Calculated properties

At the PBE+D3(BJ) level, trigonal In₃GaSe₂S₂ [#156] (-2.4% (0001) biaxial strain) shows an energy relative to the unstrained cell of 9.975 meV/atom and a mean in-plane stress, positive in tension of -2.428 GPa.
At the MACE-MPA-0 (machine-learned potential) level, orthorhombic HfSiO₄ [#69] (+1.2% (100) biaxial strain) shows an energy relative to the unstrained cell of 2.569 meV/atom and a mean in-plane stress, positive in tension of 1.444 GPa.